First-principles data

The (1 0 0) surface of Sr2Pd4P3 (I-4m2, No. 119) (6.3 Å film) was studied in r2SCAN+rVV10, where its surface energy equals 1.38 J/m2.